First-principles data

CsScS2O8 (space group No. 164)
functional: HSE06
calculated band gap: 6.25 eV

BaZn (space group No. 63)
functional: PBEsol
V/N: 32.9 Å³/atom

ordered In0.5Al1.5NAs (space group No. 8)
functional: PBEsol
DOS within ~0.2 eV of E_F: 0.138 states/eV per atom
isotropic shear modulus μ (Hill approximation): 29.08 GPa
Hill Young's modulus E_H: 79.05 GPa
Poisson's ratio (Voigt–Reuss–Hill average): 0.359
Vickers hardness predicted by an empirical model: 4.390 GPa
v_L (polycrystal): 5.329 km/s

ordered KNaS0.5Se0.5 (space group No. 99)
functional: B1WC
calculated direct gap E_g,dir: 3.203 eV
median optical excitation energy: 6.701 eV